Calculated properties

Dy2CBr2 [R-3m] | optB86b-vdW | formation energy -1.38 eV atom⁻¹